Computed values

| Formula | Symmetry | Theory | Remark | Energy of formation [eV per atom] | experiment |
|---|---|---|---|---|---|
| AlTl$_2$LiCl$_6$ | Fm$\bar{3}$m | LDA | - | -1.6 | - |
| AgCd$_2$Nb | P4/mmm | PBEsol | - | 0.0 | - |
| In2Au4PBi | I4/mmm | PET-OMat-S (machine-learned potential) | - | 0.0 | - |
| Pd$_6$WMg | P4/mmm | r2SCAN | - | -0.3 | - |
| CsAg2YCl6 | R-3 | TM | - | -1.6 | - |
| CdCu2SiSe4 | I-42m | r2SCAN | - | -0.5 | - |
| Mg2Zn2S3Se | P3m1 | MS1 | doubtful: it includes the strain energy of another functional's geometry | -1.1 | - |
| cubic perovskite TiBaO$_3$ | - | RPA@r²SCAN | - | -3.4 | TiBaO3 (P4mm): formation enthalpy -3.4405 eV/atom (298 K) |
| Pb$_2$AgBr$_5$ | C2/c | optB88-vdW | doubtful: it includes the strain energy of another functional's geometry | -1.1 | - |
| CdHg$_2$STe$_2$ | Cm | PBEsol | - | -0.2 | - |
| Ni$_5$Co$_4$ | I4/mmm | LDA | doubtful: it includes the strain energy of another functional's geometry | 0.0 | - |
| AuS$_2$Br | C222$_1$ | r²SCAN+D3(BJ) | - | -0.2 | - |
| Cs4H4TeSSe2 | Cm | HSE06 | doubtful: it relaxed to a cell whose proportions differ from the given one's by over 8% | -0.8 | - |
| HfTeSe | C2/m | rVV10 | - | -1.0 | - |
| ordered ZnS$_{0.25}$Se$_{0.25}$Te$_{0.5}$ | I$\bar{4}$2m | vdW-DF3-opt1 | - | -0.5 | - |
| double perovskite WMgBa$_2$O$_6$ | - | LDA | - | -3.1 | - |
| Zn$_2$MgO$_3$ | Cmc2$_1$ | optB88-vdW | doubtful: it includes the strain energy of another functional's geometry | -2.1 | - |
| K2PtCl6-type WRb$_2$Cl$_6$ | - | r2SCAN | - | -1.6 | formation enthalpy -1429 kJ/mol (single crystal, 298 K) |
| TlLi$_5$O$_4$ | P2/m | TPSS | - | -1.6 | - |
| Mg2YN | R-3m | RPA@r²SCAN | - | -0.4 | - |
| Ga$_2$Sr | I4$_1$/amd | HSE06 | doubtful: it includes the strain energy of another functional's geometry | -0.5 | - |
| ordered In$_{0.75}$Ga$_{0.25}$N | I$\bar{4}$2m | PBEsol | - | -0.1 | - |
| BiZn$_3$Ca$_3$Sb$_2$H$_3$ | R3 | LAK | doubtful: it includes the strain energy of another functional's geometry | -0.5 | - |
| CdLi$_2$GeSe$_2$Te$_2$ | Fmm2 | r2SCAN | - | -0.7 | - |